RPA@r2SCAN predicts that NiAs-type beryllium telluride (#194) has a formation energy of 0.01 eV/atom.
vdW-DF3-opt2 gives BaCu (P63/mmc) a formation energy of -0.09 eV/atom.
r2SCAN meta-GGA gives ZrNb2Si2C5 (#160) a formation energy of -0.04 eV/atom.
DFT-LDA gives Al4PAs2Sb (#160) a formation energy of -0.38 eV/atom.
HSE06 hybrid DFT gives HfIr2In (#139) a formation energy of -0.84 eV/atom.
DFT (PBEsol) predicts that WRu3Si2 (#123) has a formation energy of -0.51 eV/atom.
BEEF-vdW predicts that Ni2Cu3Al2 (#12) has a formation energy of -0.31 eV/atom.
r2SCAN meta-GGA gives MgLa2O4 (#64) a formation energy of -3.45 eV/atom.
rVV10 gives Nb2Mo2Se5Te3 (#156) a formation energy of -0.50 eV/atom.
AM05 gives Mg4S2SeTe (#121) (remark: doubtful: it includes the strain energy of another functional's geometry) a formation energy of -1.13 eV/atom.
HSE06 hybrid DFT predicts that gadolinium disilicate (#12) has a formation energy of -3.31 eV/atom.
DFT-LDA predicts that TlLiCd3O4 (#8) (remark: doubtful: it includes the strain energy of another functional's geometry) has a formation energy of -1.25 eV/atom.